- one C atom on free-standing monolayer 1H-WSe2 with two Se vacancies, one in each face and as close as they can be: transition-state theory on rev-vdW-DF2 on r²SCAN+rVV10 geometries (remark: not checked against measurements; bonds of the sheet break open; only between two bound sites, not for getting free; rough, by a factor of ten or more; no tunnelling) lg(k<sub>cross</sub>/s⁻¹) for the barrier through the sheet (from the landing site, 25 °C) 7.2, lg(k<sub>cross</sub>/s⁻¹) for the barrier through the sheet (from the landing site, 400 °C) 10.5
- BH<sub>3</sub>(ads) → BH<sub>2</sub>(ads) + H(ads) on acetylacetonate-covered Rh(211) (1.7 ligands/nm²), 1.78 nm² cell, acac: acetylacetonate: r²SCAN+rVV10//rev-vdW-DF2 (remark: the same calculation in rev-vdW-DF2 missed its lab check on clean surfaces' barriers; any barrier to entering the layer is left out; the slab's lower magnetic state isn't used) apparent activation barrier, referenced to the gas-phase reactant -2.97 eV
- BN [F-43m], Mg on B's site next to a vacancy of N, charge +1, spin 1/2, about C3v symmetry, nucleus: B with 4 N at 1.54 to 1.61 Å, 2.36 Å from the atom with the most spin, mean of 3 alike: PBEsol on HSE06 geometries isotropic ¹¹B hyperfine coupling constant 3.22 MHz, axial part b of the boron-11 hyperfine tensor (where A∥ = a + 2b) 0.85 MHz, ¹¹B quadrupolar coupling constant C<sub>Q</sub> 0.77 MHz, N↑ − N↓ in the atom's Voronoi cell 0.006 electrons
- (0001) face of β-Si<sub>3</sub>N<sub>4</sub> (6.0 OH + 6.0 NH per nm²) after adsorption of 2.7 HCl per nm², removal of one surface atom as SiCl4(g), 1.50 nm² cell: RPBE//r²SCAN+rVV10 (remark: not checked against measurements; a rebuilt layer, which a real surface needn't reach; an upper bound; the starting surface has a lower form) removal energy at the easiest site found, with any ligands taken from the surface 3.22 eV